Calculations on K2As4O7 [C2, No. 5] with DFT (PBEsol) yield an enthalpy of formation of -1.42 eV per atom. Calculations on Cu2FeRuS4 [I-42m] with r2SCAN meta-GGA yield an enthalpy of formation of -0.35 eV per atom. Calculations on KF3 [Pnma, No. 62] with r²SCAN+rVV10 yield a G of 10 GPa and a Young's modulus of 26 GPa. With r2SCAN meta-GGA, we obtain for Lu3BO6 [P21/c] a calculated direct gap E_g^dir of 3.65 eV. Calculations on K2Cu2ZnO4 [I4/mmm, No. 139] with HSE06 hybrid DFT yield a calculated direct gap E_g^dir of 2.15 eV. Calculations on lithium hydroxide [P63mc, No. 186] with r²SCAN+rVV10 yield a mass density of 1.51 g cm⁻³, an energy relative to competing phases of 99 meV per atom and a cohesive energy of 3.84 eV per atom. Experiment gives LiOH (P4/nmm) a cohesive energy of 263.68 kcal/mol (single crystal, 0 K). Experiment gives LiOH (tetragonal, P4/nmm) a density of 1.46 g/cm³ (298 K). Calculations on KCu2H3O2(SeO4)2 [C2/m] with r2SCAN meta-GGA (remark: the magnetic order is undecided) yield a total magnetic moment per atom of 0.11 Bohr magnetons per atom. Calculations on Fe2CoH [Immm, No. 71] with r2SCAN meta-GGA yield a total magnetic moment per atom of 1.77 Bohr magnetons per atom. Calculations on BaCo2O4 [P212121, No. 19] with r²SCAN+U yield a V/N of 15.5 Å3/atom. Calculations on Mn5Co8Ge3 [Pm-3m, No. 221] (transition: Curie) with r²SCAN linear response yield a mean-field T_C from linear-response exchange parameters of 1204 K, a linear-response Curie–Weiss temperature Θ_CW of 1009 K, a spin-wave bandwidth (linear response) of 634 meV and a spin-wave stiffness D from linear response of 521 meV Å². With DD-r²SCANH with spin-orbit coupling, we obtain for Ca3BiI3 [Pm-3m, No. 221] an offset of the lowest direct gap above the band gap computed with DD-r²SCANH of 0.00 eV. With DFT (PBE), we obtain for Li2MgMnF6 [R3, No. 146] a maximum magnetic moment on an individual atom of 4.16 Bohr magnetons, a μ_0M of 0.00 T and an energetic preference for ferromagnetism over the lowest-lying alternative ordering of -25 meV per magnetic atom.